Computed values

We ran DFT-PBE on LuHf₂TaO₈ (I-4) and found that its reciprocal of the direction-averaged inverse hole effective mass is 1.897 mₑ. When ZrHfSiO₆ (P2) (under uniaxial strain of +4.5% in the [010] direction) is calculated with DFT (LDA) (remark: doubtful), the reciprocal of the direction-averaged inverse hole effective mass is 2.286 mₑ.